Calculated properties

Within DFT (r2SCAN), CoPd in No. 63 is found to have a cell volume per atom of 13.1 Å³ per atom.
ZnGaON in Pmn21 was studied in r2SCAN+rVV10, where its heat of formation equals -1.19 eV/atom.
Within DFT (r2SCAN), Tm3Cu4Ge4 in No. 71 (remark: 4f moments left out) is found to have a total magnetic moment per atom of 0.00 μ_B/atom.
HfVTc in Imma was studied in DFT (r2SCAN), where its elastic shear modulus equals 71 GPa and its Young's modulus E equals 192 GPa.
The (100) surface of MgZn2Te3 in Imm2 was studied in r2SCAN+rVV10, where its surface formation energy equals 0.42 J m-2.
the (201) B20 ReSi surface was studied in DFT-PBEsol, where its WF equals 4.85 eV.
Within DFT (r2SCAN), CoSc8Al7F48 in No. 148 is found to have a density of 3.03 g cm⁻³, an E_compound − E_competing phases of 3 meV atom⁻¹ and a cohesive energy of 5.59 eV/atom.
Zr3GeN in No. 63 (compare: mixture) was studied in RPBE against the same mixture relaxed again, where its ΔE_RPBE vs. competing-phase mixture equals -44 meV atom⁻¹.
Within r2SCAN+rVV10, the (011) surface of La5Bi4Se in Immm is found to have a WF of 3.19 eV.
A dilute La impurity in YZr4N6 in No. 63 was studied in DFT (r2SCAN), where its ΔH_sol(La) equals -2.82 eV, its heat of solution of lanthanum at its solubility limit equals 0.14 eV and its La-induced volume change per dopant atom equals 5.5 Å³.
A vanadium-for-Nb substitution in fergusonite YNbO4 in No. 15 was studied in the study of a defect in HSE06 (with r2SCAN's lattice and size correction), where its E_C − E_D (HSE06) equals 4.46 eV, its HSE06 acceptor ionisation energy of the defect, measured from the top of the valence band equals 3.27 eV and its deepest defect level from the nearest band edge (HSE06) equals 2.05 eV.
Within r2SCAN+rVV10, Cd3BeSe4 in P-43m is found to have a total magnetic moment per atom of 0.00 μ_B/atom.
Within DFT (r2SCAN), Mg14CdZnO16 in No. 123 is found to have a total magnetic moment per atom of 0.00 μ_B/atom.
Hf3AlN in No. 63 was studied in DFT (r2SCAN), where its cell volume per atom equals 16.6 Å³ per atom.
Ba7HfN6 in No. 60 was studied in r2SCAN+rVV10, where its total magnetic moment per atom equals 0.00 μ_B/atom.
Within DFT (r2SCAN), CsCl-type LaAg in Pm-3m (face: (1 0 0)) is found to have a surface energy of the most stable (100) termination of 0.87 J m-2 and a (100) work function for the energetically most favorable termination of 3.00 eV.